First-principles data

α-cristobalite SiO2(101) surface with 4.9 NH2/nm², band of the rock of CH3 bonded to N (mixed with the rock of CH3 bonded to C; the higher in wavenumber of 2 such; 2 modes per cell) at the reacting site after the step N-H* + Hf(NEtMe)4 → N-Hf(NEtMe)3* + HNEtMe, simulation cell of 1.6 nm²; r2SCAN+rVV10 (remark: such values missed their lab check in r2SCAN+rVV10; one of several forms of this termination; the product may have lower forms); ν̃_harm of the band's lowest-wavenumber component 1227 cm^-1; harmonic frequency ω of the band's highest-frequency mode 1236 cm^-1
otherwise H-terminated Si(110), band of the bend of SiH bonded to three Si (6 modes per cell) at the reacting site after the step SiHCl3(g) → SiHCl2* + Cl* (at two bonded surface atoms (bare Si and bare Si)), simulation cell of 1.3 nm²; r2SCAN+rVV10 (remark: the product may have lower forms); ν̃_harm of the band's lowest-wavenumber component 607 cm^-1; harmonic frequency ω of the band's highest-frequency mode 649 cm^-1
clean β-Si3N4(0001) surface, band of the symmetric C-H stretch of CH3 bonded to N (3 modes per cell) at the reacting site after the step Hf(NEtMe)4 → Hf(NEtMe)3* + NEtMe*, simulation cell of 1.5 nm²; r2SCAN+rVV10 (remark: such values missed their lab check in r2SCAN+rVV10; the product may have lower forms); ν̃_harm of the band's lowest-wavenumber component 2945 cm^-1; harmonic frequency ω of the band's highest-frequency mode 2985 cm^-1